{"formula": "O-deficient site (V_O) with 2 F added, close to the a-SiO2/a-InGaZnO4 interface", "case": "6.4 Å into the amorphous InGaZnO4 from interface 1", "xc": "HISS", "remark": "one site in one model; a nearby site is lower; a lower state of another sort isn't counted; a lower structure may be missing; not checked against measurements", "passivation reaction energy referenced to F2 molecules, with the Fermi level at mid-gap of amorphous InGaZnO4 (negative = exothermic) [eV]": -5.59, "energy change on passivating with 2 HF and liberating H2 (negative if exothermic), EF at mid-gap of amorphous InGaZnO4 [eV]": 0.49}